First-principles data

When S on C's site next to Ti on Si's site in 4H-SiC in P63mc (4H polytype, charge 0, spin 1, on the quasi-cubic site of C and the quasi-cubic site of Si, about C3v symmetry, nucleus: C with 4 Si at 1.87 to 1.89 Å, 4.06 Å from the atom with the most spin, mean of 6 alike) is calculated with PBEsol on HSE06 geometries, the A_iso(¹³C) is 8.92 MHz, the ¹³C anisotropic hyperfine parameter b (A∥ = a + 2b) is 0.46 MHz and the site spin magnetisation (Voronoi-cell integration) is 0.011 electrons.
When Ge on C's site next to interstitial C in C in Fd-3m (charge -1, spin 1/2, about Cs symmetry, nucleus: C with 3 C at 1.33 to 1.44 Å and 1 Ge at 2.08 Å, part of the defect, 1.33 Å from the atom with the most spin) is calculated with r2SCAN on HSE06 geometries (remark: in a test radical the isotropic part was over 25% off the all-electron value), the A_iso(¹³C) is -25.6 MHz and the ¹³C anisotropic hyperfine parameter b (A∥ = a + 2b) is -2.01 MHz.